First-principles data

r2SCAN run on amorphous InGaZnO4 (a-InGaZnO4), O atom (bonded to 1 In, 1 Ga and 1 Zn; 2.23 Å from the defect) at interstitial H (charge +1; as a hydroxyl; nearest metals Zn at 2.4 Å, Ga at 2.5 Å, In at 2.8 Å, In at 2.9 Å and Zn at 2.9 Å) (remark: not checked against measurements; a learned potential made the glass; includes a lasting rearrangement of the glass; without the cell's charged background, about 0.2 eV higher per unit of positive charge; with the core hole its sign may differ) finished: initial-state O 1s binding energy relative to the average for oxygen in the defect-free film = -0.19 eV, initial-state O 1s core-level shift (CLS) from the same atom's binding energy in the pristine structure = 0.26 eV